Compound  Symmetry  Theory  Bulk modulus K [GPa]
ZrOs  Pm-3m  r2SCAN  220